Simulation summary

crystal  case  method  remark  log10 of the prefactor of the reaction from the adsorbed state in s⁻¹ (250 °C)  log10 of the rate constant of the reaction from the adsorbed state in s⁻¹ (250 °C)
Ru(0001) (clean surface)  reaction benzotriazole → C6H4N3* + H* (by C-H scission), A = 1.01 nm², P = 10 Pa  transition-state theory on r2SCAN+rVV10  this method missed its lab check on sticking probabilities; with estimated vibrations  13.4  5.4
amorphous HfO$_{2}$ film surface with an areal OH density of 6.7/nm²  reaction [C4H9S]* + Hf(NEtMe)4 → NEtMe* + [C4H9S]Hf(NEtMe)3 (Hf(NEtMe)4 = tetrakis(ethylmethylamido)hafnium) at a full inhibitor layer of butanethiol (bound by BuSH + OH* → C4H9S* + H2O; 3.3 per nm²), A = 1.19 nm², P = 10 Pa  transition-state theory on r2SCAN+rVV10  not checked against measurements; from a constrained structure, not a true saddle; one patch of a glass that a learned potential made; with estimated vibrations  9.4  -0.3
bare Cu(111)  reaction [C2H3O2]* + HfCl4 → Cl* + [C2H3O2]HfCl3* at a full inhibitor layer of acetic acid (bound by AcOH → C2H3O2* + ½ H2; 6.7 per nm²), 1.48 nm² cell, gas at 10 Pa  transition-state theory on r2SCAN+rVV10  not checked against measurements; with estimated vibrations  13.1  7.9
amorphous SiO2 with 4.1 OH per nm²  reaction [C2H3O2]* + Ru(PhEt)(Et-chd) → [C2H3O2]Ru(PhEt)* + Et-chd (Ru(PhEt)(Et-chd) = (1-ethyl-1,4-cyclohexadiene)(ethylbenzene)ruthenium) at a full inhibitor layer of acetic acid (bound by AcOH + OH* → C2H3O2* + H2O; 3.4 per nm²), less one molecule per cell,, 1.45 nm² cell, gas at 10 Pa  transition-state theory on r2SCAN+rVV10  not checked against measurements; crowded by its periodic images; from a constrained structure, not a true saddle; one patch of a glass that a learned potential made; the products lie above the transition state; the slab has a lower form; with estimated vibrations  13.0  -11.3
bare TiN(100) slab  reaction Mo(NMe2)4 → C8H23MoN4* + H* (by C-H scission, on the surface's metal atoms; Mo(NMe2)4 = tetrakis(dimethylamido)molybdenum) at a full inhibitor layer of aniline (bound by aniline → C6H6N* + ½ H2; 4.5 per nm²), A = 1.78 nm², P = 10 Pa  transition-state theory on r2SCAN+rVV10  not checked against measurements; from a constrained structure, not a true saddle; its electronic state is in doubt; the inhibitors move aside, over an unknown barrier; with estimated vibrations  8.0  -32.5
Si$_{0.5}$Ge$_{0.5}$(100)-2×1 surface with one hydrogen atom bonded to each end of every dimer  reaction Ge-H* + SiH3Me → Ge-SiH2Me* + H2 (SiH3Me = methylsilane), A = 1.22 nm², P = 10 Pa  transition-state theory on r2SCAN+rVV10  this method missed its lab check on sticking probabilities; one random arrangement of the alloy  12.5  -6.5
amorphous Si3N4 with 4.3 NH2 and 4.3 NH per nm²  reaction [C5H7O2]* + Hf(MeCp)2Me2 → Me* + [C5H7O2]Hf(MeCp)2Me (Hf(MeCp)2Me2 = dimethylbis(methylcyclopentadienyl)hafnium) at a full inhibitor layer of acetylacetone (enol) (bound by Hacac + NH2* → C5H7O2* + NH3; 3.4 per nm²), less one molecule per cell,, 1.16 nm² cell, gas at 10 Pa  transition-state theory on r2SCAN+rVV10  not checked against measurements; from a constrained structure, not a true saddle; its edge-sharing tetrahedra may be unusually reactive; one patch of a glass that a learned potential made; the slab has a lower form; with estimated vibrations  11.3  -28.7
Mo(110) (clean surface)  reaction [C5H7O2]* + Mo(NtBu)2(NMe2)2 → NMe2* + [C5H7O2]Mo(NtBu)2(NMe2)* (Mo(NtBu)2(NMe2)2 = bis(tert-butylimido)bis(dimethylamido)molybdenum) at a full inhibitor layer of acetylacetone (enol) (bound by Hacac → C5H7O2* + ½ H2; 3.3 per nm²), less one molecule per cell,, A = 1.54 nm², P = 10 Pa  transition-state theory on r2SCAN+rVV10  not checked against measurements; from a constrained structure, not a true saddle; with estimated vibrations  9.5  -8.7